Compound; Symmetry; Case; Theory; Result; experiment
ScAl3O6; R3; -; DFT (PBE); "theoretical density 3.886 g/cm3; mean NN distance 1.900 Å; length of lattice vector a 4.958 Å; unit-cell parameter c 13.36 Å; average distance from the Sc site to its 6 nearest neighbors 2.125 Å"; -
MgZn5Te6; R3; -; DFT (PBEsol); "theoretical density 5.384 g/cm3; mean NN distance 2.636 Å; length of lattice vector a 7.485 Å; unit-cell parameter c 21.30 Å; average distance from the Te site to its 4 nearest neighbors 2.653 Å"; -
gamma-Ge3N4; Fd-3m; -1.5% uniaxial strain along [001]; DFT (PBEsol); "theoretical density 6.522 g/cm3; mean NN distance 1.922 Å; shortest center-to-vertex distance in the N coordination polyhedron 1.900 Å; longest N–neighbour distance in the first coordination sphere 2.000 Å; avg. transverse strain εT 0.468 %"; unstrained Ge3N4 (γ, spinel, Fd-3m): density = 6.57 g/cm³
In2NAs; R3m; -; DFT (PBE); "theoretical density 5.934 g/cm3; mean NN distance 2.322 Å; length of lattice vector a 3.927 Å; unit-cell parameter c 20.02 Å; average distance from the N site to its 4 nearest neighbors 2.300 Å"; -